{"compound": "gas-phase ligand exchange NbCp(CO)4 + AlH3 → NbH(CO)4 + AlH2Cp", "method": "r²SCAN-D4//ωB97X-D3(BJ)", "remark": "not checked against measurements", "298 K enthalpy of the transition structure for elementary step 1 of 2 on the singlet PES relative to infinitely separated reactants [kJ mol⁻¹]": 50.9}
{"compound": "hexagonal La2O3", "system": "Ge_La–Ge_La complex, charge +1, spin 1/2, about C1 symmetry, nucleus: Ge with 4 O at 1.75 to 1.79 Å, part of the defect, 3.76 Å from the atom with the most spin", "method": "r²SCAN on HSE06 geometries", "remark": "this charge is never the stable one", "C_Q(⁷³Ge) [MHz]": -19.7, "net spin within the atom's Voronoi cell [electrons]": 0.001}
{"compound": "amorphous In-Ga-Zn-O (In:Ga:Zn = 3:2:1)", "system": "O atom (bonded to 2 In and 1 Ga at 1.82 to 2.05 Å), defect-free, quenched sample 8", "method": "LAK on r²SCAN geometries", "remark": "such values missed their lab check; a learned potential made the glass", "C_Q (e²qQ/h) of ¹⁷O [MHz]": 4.12}
{"compound": "anatase TiO2", "space_group": "I41/amd", "system": "Zn_Ti center, charge 0", "method": "DFT-r2SCAN", "remark": "metastable, as the same atoms form a lower defect", "QTAIM charge of a single Ti atom 3.2 Å away from the defect centre [e]": 2.29, "⟨q_Bader⟩ over 3 Ti atoms at 3.7 Å from the defect centre [e]": 2.33, "⟨q_Bader⟩ over 2 O atoms at 3.8 Å from the defect centre [e]": -1.17, "QTAIM charge of a single O atom 4.0 Å away from the defect centre [e]": -0.68}
{"compound": "Cl diffusion along the coincidence interface of Ir(111) with N-terminated TiN(111)", "system": "matched at 16:13 surface cells, rotated by 13.9°, TiN strained by 0.8% and 0.8%", "method": "DFT-PBEsol", "remark": "the same calculation in r2SCAN missed its lab check; an idealized interface", "E_m of the substitutional Cl–Ir vacancy pair along [-101] [eV]": 2.78, "E_m of the substitutional Cl–Ir vacancy pair along [1-21] [eV]": 2.78, "E_m of the Cl interstitial/interstitialcy along [-101] [eV]": 1.82, "E_m of the Cl interstitial/interstitialcy along [1-21] [eV]": 1.82}
{"compound": "the reaction O2* → 2 O* on Ir(111) precovered with 1.2 (Cp) per nm²", "system": "1.61 nm² cell", "method": "optB88-vdW//rev-vdW-DF2", "remark": "the same calculation in rev-vdW-DF2 missed its lab check on clean surfaces' barriers; any barrier to entering the layer is left out", "E_a,app (from the gas-phase reactant) [eV]": -1.57}
{"compound": "clean Ti(0001)", "system": "ordered monolayer of the phosphonic acid C10H6F17O3P (R-PO(OH)2 → RPO3H* + ½ H2, R = 1H,1H,2H,2H-perfluorodecyl)", "method": "optB88-vdW on rev-vdW-DF2 geometries", "remark": "this kind of calculation missed its lab check; r2SCAN+rVV10's magnetism here may be an artefact; at one density or more, a packing with broken molecules is lower, so the layer may not last; at one density or more, without spin, though the layer may be magnetic; at one density or more, a packing that reacted further is lower, so the layer may not last", "molecular areal density of lowest energy per molecule (candidates 2.25, 2.69 and 3.37) [molecules/nm²]": 2.25}
{"compound": "m-HfO2(010) with TiN(001) top and bottom electrodes and 7.5 additional O atoms per nm²", "system": "O atom (bonded to 1 H at 1.01 Å, 1 Ti at 2.05 Å and 2 Hf at 2.33 to 2.34 Å; bonded to the added H; 2.2 Å into the monoclinic HfO2(010) from the electrode's outer plane) at H on O's site (2.0 Å into the monoclinic HfO2(010) from the electrode's outer plane) in a stack", "method": "PBEsol ΔSCF on r²SCAN geometries", "remark": "atoms' shifts narrowly missed their lab check; one small model of the interface; includes a wider rearrangement of the stack; atoms move off their sites; the oxide's binding energies are probably too high", "O 1s CEBE (zero at E_F, scale calibrated to one measured line) [eV]": 531.07}